Fe2PtNi in Pmm2, -1.5% biaxial strain in the (010) plane by DFT (LDA) → density of states within about 0.2 eV of the Fermi energy 0.899 states/eV per atom, ⟨v_F⟩ 2.937 10⁵ m/s, spin polarization P close to the Fermi level -24.90 %, largest local spin magnetic moment μ_spin 2.564 μB, total energy per atom referenced to zero strain 8.258 meV per atom, average in-plane stress (tensile positive) -7.931 GPa